DFT results

[the study of adsorption in HSE06 (starting from r2SCAN's structures)] Ti2BiAs(10-10) surface (P63/mmc): energy of chlorine adsorption with the Heyd–Scuseria–Ernzerhof (HSE06) functional = -1.50 eV
[the study of adsorption in HSE06 (starting from r2SCAN's structures)] GaTiTe(0 0 1) surface (P4/nmm): energy of chlorine adsorption with the Heyd–Scuseria–Ernzerhof (HSE06) functional = 0.09 eV